[DFT-r2SCAN] La2Mg3In4 in Cmce: C_abs/V of a small sphere in water (400–700 nm) = 17 μm²/μm³, C_abs/V of a small sphere in water (700–1350 nm) = 4.1 μm²/μm³
[DFT-r2SCAN] AuTh in Cmcm, orthorhombic: C_abs/V of a small sphere in water (400–700 nm) = 23 μm²/μm³, C_abs/V of a small sphere in water (700–1350 nm) = 4.9 μm²/μm³
[DFT-r2SCAN] Ag₃GaMgZn in P2₁/m, monoclinic: C_abs/V of a small sphere in water (400–700 nm) = 11 μm²/μm³, C_abs/V of a small sphere in water (700–1350 nm) = 1.9 μm²/μm³
[DFT-r2SCAN] Au₄LaSn₆ in I-42m, tetragonal: C_abs/V of a small sphere in water (400–700 nm) = 11 μm²/μm³, C_abs/V of a small sphere in water (700–1350 nm) = 3.2 μm²/μm³
[DFT-r2SCAN] CaGaIn₂Pd₄ in R-3m, rhombohedral: C_abs/V of a small sphere in water (400–700 nm) = 30 μm²/μm³, C_abs/V of a small sphere in water (700–1350 nm) = 3.9 μm²/μm³
[DFT-r2SCAN] BaGa₁₂Zn₆ in R-3m, rhombohedral: C_abs/V of a small sphere in water (400–700 nm) = 6.8 μm²/μm³, C_abs/V of a small sphere in water (700–1350 nm) = 1.6 μm²/μm³
[DFT-r2SCAN] Cd₃F₁₂LiRb₄ in Im-3m, cubic: C_abs/V of a small sphere in water (400–700 nm) = 2.4 μm²/μm³, C_abs/V of a small sphere in water (700–1350 nm) = 6.8 μm²/μm³
[DFT-r2SCAN] USiSe in I4/mmm: C_abs/V of a small sphere in water (400–700 nm) = 13 μm²/μm³, C_abs/V of a small sphere in water (700–1350 nm) = 7.1 μm²/μm³
[DFT-r2SCAN] CoSnS in Pmn21: C_abs/V of a small sphere in water (400–700 nm) = 12 μm²/μm³, C_abs/V of a small sphere in water (700–1350 nm) = 3.8 μm²/μm³
[DFT-r2SCAN] BaIrGe3 in I4mm: C_abs/V of a small sphere in water (400–700 nm) = 18 μm²/μm³, C_abs/V of a small sphere in water (700–1350 nm) = 4.6 μm²/μm³
[DFT-r2SCAN] NbAg2Zn3 in P4/mmm: C_abs/V of a small sphere in water (400–700 nm) = 17 μm²/μm³, C_abs/V of a small sphere in water (700–1350 nm) = 4.8 μm²/μm³
[DFT-r2SCAN] Zr2MoZn in P4/mmm: C_abs/V of a small sphere in water (400–700 nm) = 10 μm²/μm³, C_abs/V of a small sphere in water (700–1350 nm) = 6.3 μm²/μm³
[DFT-r2SCAN] SrMgCu2Si2 in P-3m1: C_abs/V of a small sphere in water (400–700 nm) = 15 μm²/μm³, C_abs/V of a small sphere in water (700–1350 nm) = 11 μm²/μm³
[DFT-r2SCAN] Sc3Al4 in Immm: C_abs/V of a small sphere in water (400–700 nm) = 17 μm²/μm³, C_abs/V of a small sphere in water (700–1350 nm) = 5.8 μm²/μm³
[DFT-r2SCAN] Ca₈In₂Rh in C2/m, monoclinic: C_abs/V of a small sphere in water (400–700 nm) = 31 μm²/μm³, C_abs/V of a small sphere in water (700–1350 nm) = 6.4 μm²/μm³
[DFT-r2SCAN] In₂MgNi₂ in P2₁/m, monoclinic: C_abs/V of a small sphere in water (400–700 nm) = 15 μm²/μm³, C_abs/V of a small sphere in water (700–1350 nm) = 8.6 μm²/μm³
[DFT-r2SCAN] Ag₂Al₇LaY₂ in R-3m, rhombohedral: C_abs/V of a small sphere in water (400–700 nm) = 13 μm²/μm³, C_abs/V of a small sphere in water (700–1350 nm) = 4.0 μm²/μm³
[DFT-r2SCAN] Ge₃NiSr in I4mm, tetragonal: C_abs/V of a small sphere in water (400–700 nm) = 13 μm²/μm³, C_abs/V of a small sphere in water (700–1350 nm) = 5.6 μm²/μm³
[DFT-r2SCAN] Ca5Pt2Ga in I4/mcm: C_abs/V of a small sphere in water (400–700 nm) = 30 μm²/μm³, C_abs/V of a small sphere in water (700–1350 nm) = 5.9 μm²/μm³
[DFT-r2SCAN] Nb₂Rh₃Ta in P4/mmm, tetragonal: C_abs/V of a small sphere in water (400–700 nm) = 10 μm²/μm³, C_abs/V of a small sphere in water (700–1350 nm) = 5.3 μm²/μm³
[DFT-r2SCAN] β-H₃Pa in Pm-3n, cubic: C_abs/V of a small sphere in water (400–700 nm) = 21 μm²/μm³, C_abs/V of a small sphere in water (700–1350 nm) = 11 μm²/μm³
[DFT-r2SCAN] Ca2MgAu2Al3 in Cm: C_abs/V of a small sphere in water (400–700 nm) = 15 μm²/μm³, C_abs/V of a small sphere in water (700–1350 nm) = 7.0 μm²/μm³
[DFT-r2SCAN] Ti2Rh5Ga in Pbam: C_abs/V of a small sphere in water (400–700 nm) = 6.3 μm²/μm³, C_abs/V of a small sphere in water (700–1350 nm) = 3.2 μm²/μm³
[DFT-r2SCAN] AgHf₂Pd₃Zr₆ in P4/mmm, tetragonal: C_abs/V of a small sphere in water (400–700 nm) = 13 μm²/μm³, C_abs/V of a small sphere in water (700–1350 nm) = 4.1 μm²/μm³